{"compound": "niningerite (MgS)", "system": "P(S) center", "method": "r²SCAN with HSE06 band edges", "(+1/+3) charge transition level above the VBM [eV]": 0.71, "(+1/+3) charge transition level below the CBM [eV]": 3.09, "(0/+1) charge transition level above the VBM [eV]": 0.74, "(0/+1) charge transition level below the CBM [eV]": 3.07, "(−1/0) charge transition level above the VBM [eV]": 1.37, "(−1/0) charge transition level below the CBM [eV]": 2.44}